First-principles data

[PET-OMat-S (machine-learned potential)] K3Ca2SbO6 (space group Fddd), +1.12% shear deformation between [001] and [010]: E_strain = 0.273 meV per atom, shear stress σs = 0.487 GPa
[PET-OMat-S+D3(BJ) (machine-learned potential)] ZnHgSTe (space group Pmm2), +1.5% shear strain between [100] and [001]: E_strain = 0.500 meV per atom, shear stress σs = 0.376 GPa
[PBE+D3(BJ)] W3MoSe6Te2 (space group Pmm2), +1% strain applied along the [001] axis: E_strain = 1.038 meV per atom, σ (uniaxial, tension positive) = 1.630 GPa
[WC] BiSbSe3 (space group Cc), under biaxial strain of +2% in the (100) plane: E_strain = 4.783 meV per atom, average in-plane normal stress (+ tensile, − compressive) = 1.383 GPa
[PBE+D3] Sb2Se3 (space group Pnma), -1.5% uniaxial strain along [010]: E_strain = 1.316 meV per atom, σ (uniaxial, tension positive) = -0.998 GPa
[r2SCAN meta-GGA] ScIn2N3 (space group Cmc21), -1% uniaxial strain along [001]: E_strain = 0.593 meV per atom, σ (uniaxial, tension positive) = -1.156 GPa
[GGA-PBE] Sn3GeSi (space group R3m), -3% biaxial strain in the (0001) plane (remark: doubtful): E_strain = 18.09 meV per atom
[PET-OMAD-S (machine-learned potential)] Sc5Al2P7 (space group C2/m), +2% biaxial strain parallel to (010), zero out-of-plane strain: E_strain = 10.73 meV per atom, average in-plane normal stress (+ tensile, − compressive) = 4.603 GPa
[PET-OMAD-S+D3(BJ) (machine-learned potential)] Bi2Te3 (space group R-3m), under biaxial strain of -0.8% in the (0001) plane: E_strain = 0.555 meV per atom, average in-plane normal stress (+ tensile, − compressive) = -0.381 GPa
[PBEsol+D3] Cd5Se2Te3 (space group R3m), +2.25% shear deformation between [1-100] and [11-20]: E_strain = 0.655 meV per atom, shear stress σs = 0.324 GPa
[rigid-ion Morse (force field)] SnSi3O8 (space group Pmm2), +1% uniaxial strain along [001]: E_strain = 1.119 meV per atom, σ (uniaxial, tension positive) = 3.793 GPa
[PBE+D3(BJ)] AgO4I (space group I-42m), under biaxial strain of +1.6% in the (001) plane: E_strain = 1.529 meV per atom, average in-plane normal stress (+ tensile, − compressive) = 0.969 GPa
[PET-MAD-S 1.6 (machine-learned potential)] GaAl3O6 (space group Cm), +2% biaxial strain in the (100) plane: E_strain = 6.810 meV per atom, average in-plane normal stress (+ tensile, − compressive) = 5.659 GPa
[MACE-MPA-0 (machine-learned potential)] GaAl2InO6 (space group Cm), -1% biaxial strain in the (001) plane: E_strain = 1.453 meV per atom, average in-plane normal stress (+ tensile, − compressive) = -2.070 GPa
[SevenNet-0 (machine-learned potential)] Pb3HfNb2O9 (space group Cmmm), uniaxially strained by +3% along [010], zero transverse strain: E_strain = 8.574 meV per atom, σ (uniaxial, tension positive) = 6.232 GPa
[GGA-PBE] OsRuAs4 (space group P2/m), -1.5% strain applied along the [001] axis: E_strain = 4.500 meV per atom, σ (uniaxial, tension positive) = -5.495 GPa